| Compound | System | Method | Result |
|---|---|---|---|
| post-reactive complex for SiH₂I₂ + Al(C₂H₅)₃ → SiHI₂CH₂CH₃ + AlH(C₂H₅)₂ (ligand exchange, gas phase) | singlet | ωB97X-D3(BJ) | Al-H distance (bond that the reaction forms) 1.61 Å; Al-H Mayer bond order (bond that the reaction forms) 0.91 |
| gaseous AlH2(OSiMe3) | - | PBE0-D3(BJ) | Al-H distance (centre to ligand) 1.579 Å; Al-O distance (centre to ligand) 1.676 Å; intrinsic atomic orbital charge on the central Al 0.99 e; Bader charge on the central Al 2.32 e |
| gas-phase reaction Al(CH3CH(CH3)O)(CH3)2 + SiH(OSiH3)3 → AlH(CH3CH(CH3)O)(CH3) + Si(CH3)(OSiH3)3 | second reactant: a molecular model of a hydride; surface modeled: silica | ωB97X-D3(BJ) | Al-H distance (new bond in the first product) 1.59 Å; Al-H Mayer bond order (new bond in the first product) 0.96; Hirshfeld charge on the Al in the first product 0.58 e; Si-C distance (new bond in the second product) 1.84 Å; Si-C Mayer bond order (new bond in the second product) 1.22; Hirshfeld charge on the Si at the reaction site in the second product 0.57 e |
| gaseous AlH2(SH)⁻ | doublet, anion of: dihydrido(sulfanyl)aluminium | ωB97X-D3(BJ) | Al-H distance (center to ligand) 1.632 Å; Al-S distance 2.312 Å; H-Al-H angle 113 degrees; smallest H-Al-S angle 104 degrees; largest H-Al-S angle 110 degrees |
| gaseous AlH(NHMe)⁺ | singlet, cation of: hydrido(methylamido)aluminium | ωB97X-D3(BJ) | Al-H distance (center to ligand) 1.544 Å; Al-N distance 1.710 Å; H-Al-N angle 178 degrees |
| bimolecular gas-phase exchange Al(CH₃)₂Cl + BH₃ → AlH(CH₃)₂ + BH₂Cl | - | ωB97X-D3(BJ) | Al-H distance (new bond in the first product) 1.59 Å; Al-H Mayer bond order (new bond in the first product) 0.94; Hirshfeld charge on the Al in the first product 0.55 e |
| bimolecular gas-phase exchange AlH(CH₃)₂ + Si₂H₆ → AlH₂(CH₃) + CH₃SiH₂SiH₃ | - | ωB97X-D3(BJ) | Al-H distance (new bond in the first product) 1.59 Å; Al-H Mayer bond order (new bond in the first product) 0.95; Hirshfeld charge on the Al in the first product 0.52 e; Si-C distance (new bond in the second product) 1.88 Å; Si-C Mayer bond order (new bond in the second product) 1.11; Hirshfeld charge on the Si at the reaction site in the second product 0.23 e |
| GeH₄ + AlCl₃ → GeH₃Cl + AlHCl₂ TS (ligand exchange, gas phase) | singlet path | ωB97X-D3(BJ) | Al-H distance (forming bond) 1.64 Å; Al-H Mayer bond order (forming bond) 0.55 |
| gaseous AlH(OiPr)⁻ | singlet, anion of: hydrido(isopropoxo)aluminium | ωB97X-D3(BJ) | Al-H distance (center to ligand) 1.729 Å; Al-O distance 1.789 Å; H-Al-O angle 96 degrees |
| gaseous AlH(nPr)⁺ | singlet, cation of: hydrido(propyl)aluminium | ωB97X-D3(BJ) | Al-H distance (center to ligand) 1.553 Å; Al-C distance (center to ligand) 1.913 Å; C-Al-H angle 170 degrees |
| gaseous AlH(NHMe)⁻ | singlet, anion of: hydrido(methylamido)aluminium | ωB97X-D3(BJ) | Al-H distance (center to ligand) 1.706 Å; Al-N distance 1.853 Å; H-Al-N angle 94 degrees |
| gas-phase reaction AlH(CH₃)₂ + HCOOH → Al(HCOO)(CH₃)₂ + H₂ | - | ωB97X-D3(BJ) | Al-H distance (reacting bond in the first reactant) 1.59 Å; Al-H Mayer bond order (reacting bond in the first reactant) 0.94; Hirshfeld charge on the Al in the first reactant 0.55 e; H-O distance (reacting bond in the second reactant) 0.97 Å; H-O Mayer bond order (reacting bond in the second reactant) 0.95 |
| pre-reactive complex in the gas-phase insertion reaction of AlH(CH₃)₂ with SiH₂ to give Al(SiH₃)(CH₃)₂ | singlet | ωB97X-D3(BJ) | Al-H distance (bond that the reaction breaks) 1.58 Å; Al-H Mayer bond order (bond that the reaction breaks) 0.96; Al-Si distance (bond that the reaction forms) 2.53 Å; Al-Si Mayer bond order (bond that the reaction forms) 0.44; Si-H distance (bond that the reaction forms) 3.49 Å; Si-H Mayer bond order (bond that the reaction forms) 0.00 |
| gaseous AlH2I⁺ | doublet, cation of: dihydridoiodoaluminium | ωB97X-D3(BJ) | Al-H distance (center to ligand) 1.554 Å; Al-I distance 2.630 Å; H-Al-H angle 148 degrees; H-Al-I angle 106 degrees |
| the transition state of the gas-phase abstraction AlH(CH3)2 + H → Al(CH3)2 + H2 | doublet path | ωB97X-D3(BJ) | Al-H distance (breaking bond) 1.82 Å; Al-H Mayer bond order (breaking bond) 0.44; H-H distance (forming bond) 0.96 Å; H-H Mayer bond order (forming bond) 0.42 |
| pre-reaction complex of the gas-phase ligand exchange SiH(CH₃)₃ + Al(CH₃)₃ → Si(CH₃)₄ + AlH(CH₃)₂ | singlet | ωB97X-D3(BJ) | Al-H distance (bond that the reaction forms) 1.94 Å; Al-H Mayer bond order (bond that the reaction forms) 0.18 |
| gas-phase ligand exchange Al(N(CH3)2)3 + BH3 → AlH(N(CH3)2)2 + BH2N(CH3)2 | - | ωB97X-D3(BJ) | Al-H distance (new bond in the first product) 1.58 Å; Al-H Mayer bond order (new bond in the first product) 0.98; Hirshfeld charge on the Al in the first product 0.53 e; B-N distance (new bond in the second product) 1.39 Å; B-N Mayer bond order (new bond in the second product) 1.45; Hirshfeld charge on the B in the second product 0.10 e |
| gaseous AlHBr | name: bromohydridoaluminium | ωB97X-D3(BJ) | Al-H distance 1.597 Å; Al-Br distance 2.265 Å; Br-Al-H angle 116 degrees |
| the transition state of the gas-phase ligand exchange SiH2Cl2 + Al(C2H5)3 → SiHCl2CH2CH3 + AlH(C2H5)2 | singlet path | ωB97X-D3(BJ) | Al-H distance (forming bond) 1.70 Å; Al-H Mayer bond order (forming bond) 0.40 |
| gaseous AlH2(NEtMe2)⁻ | singlet, anion of: (ethyldimethylamine)dihydridoaluminium | ωB97X-D3(BJ) | Al-H distance (center to ligand) 1.711 Å; Al-N distance 2.424 Å; H-Al-H angle 96 degrees; smallest H-Al-N angle 84 degrees; largest H-Al-N angle 88 degrees |
| gaseous [AlH2(OH)]2 | - | PBE0-D3(BJ) | Al-H distance (centre to ligand) 1.584 Å; Al-O distance (centre to ligand) 1.857 Å; intrinsic atomic orbital charge on the central Al 0.95 e; Bader charge on the central Al 2.37 e; distance between the two central atoms 2.816 Å |
| gaseous AlH3 | name: aluminium trihydride | ωB97X-D3(BJ) | Al-H distance (center to ligand) 1.583 Å; H-Al-H angle 120 degrees |
| gaseous AlH2(NHtBu) | - | PBE0-D3(BJ) | Al-H distance (centre to ligand) 1.584 Å; Al-N distance (centre to ligand) 1.770 Å; intrinsic atomic orbital charge on the central Al 0.80 e; Bader charge on the central Al 2.28 e |
| gaseous AlH2(NMe2) | name: (dimethylamido)dihydridoaluminium | ωB97X-D3(BJ) | Al-H distance (center to ligand) 1.581 Å; Al-N distance 1.770 Å; H-Al-H angle 125 degrees; H-Al-N angle 118 degrees |